DFT results

Calculations on rhombohedral RbSrBr3 (R3c) with r²SCAN yield a density of 3.40 g/cm³, an energy above competing phases of 23 meV/atom and a cohesive energy of 3.55 eV/atom.